Calculated properties

With r2SCAN+rVV10, we obtain for the etch step (*O)3SiF + HF(g) + H2O(g) → (*O)2SiF2 + *OH + H2O(g) (HF breaking the Si-O back bond, with H2O as the proton's relay) on a-SiO2 with a surface fluorine concentration of 4.1 at./nm² (1.45 nm² slab cell, reaction at the Si with starting bonds of 1.56 Å to F and 1.61, 1.62 and 1.64 Å to O, of which the 1.64 Å one is cleaved) (remark: one patch of a glass that a learned potential made; one site of one small amorphous model; the surface is metastable, as it has a lower form) a lower bound on the imaginary frequency of the transition state of 260 cm-1.
With r2SCAN+rVV10, we obtain for the reaction SiH3* → SiH2* + H* (further dissociation; following SiH3(NiPr2) → SiH3* + NiPr2*; the grafted Si is bonded to one N of the surface) on bare β-Si3N4(0001) (periodic cell with a 1.50 nm² cross section) (remark: so low a frequency is only rough) a lower bound on the imaginary frequency of the transition state of 146 cm-1.